DFT results

crystal	system	method	remark	forward barrier [eV]	reverse barrier [eV]	reaction energy (final less initial state) [eV]
O vacancy near the interface of HfO2/SiO2 on Si(001)	0.1 Å into the amorphous HfO2 from interface 2, the first interface of SiO2 with HfO2, total charge 0, reaction: the O vacancy + H2 → 2 H on its cations	r2SCAN+rVV10	one path at one site in one model; not checked against measurements	0.16	1.85	-1.69